First-principles data

HSE06 predicts that CsRbTe2 (P4/mmm) has a theoretical direct band gap of 0.97 eV.
r2SCAN predicts that Tl4MoO5 (I-4) has a theoretical direct band gap of 2.82 eV.